Computed values

When the reaction Si-O + H2O → Si-OH + H-O of one molecule with one Si-O bond in a-SiO$_2$ (at one 1.63 Å bond picked as typical, with the attacked Si bonded to 4 O, and the leaving O to 2 Si at an angle of 126° to the bond, with the molecule beside it, before it reacts) is calculated with r2SCAN+rVV10 (remark: a learned potential made the glass), the d(Si–O) between the attacked and leaving atoms is 1.63 Å, the distance between the attacked Si and the O of the molecule is 3.89 Å, the O(molecule)–H(transferred) distance is 0.97 Å and the distance between the leaving O and the transferred H is 3.29 Å.